First-principles data

Au2Ca in Imma by PBEsol + Boltzmann transport (remark: the same calculation in r2SCAN missed its lab check) -> phonon-limited resistivity at 673 K (along a) 19.2 μΩ cm, phonon-limited resistivity at 673 K (along b) 34.4 μΩ cm, phonon-limited resistivity at 673 K (along c) 25.9 μΩ cm, phonon-limited resistivity at 673 K (averaged over directions) 25.0 μΩ cm